Simulation summary

| compound | symmetry | functional | remark | energy relative to the composition-weighted average of InP and InSb in their F-43m forms [meV atom⁻¹] |
|---|---|---|---|---|
| ordered InSb0.5P0.5 | #115 | hybrid DFT (HSE06) | doubtful: it includes the strain energy of another functional's geometry | 57.21 |